Task: estimate the LDA result for TaSe2 (tantalum diselenide) (space group P63/mmc) (at 2 GPa).
Answer: D(E) averaged from about 0.2 eV below to about 0.2 eV above E_F 0.819 states/eV per atom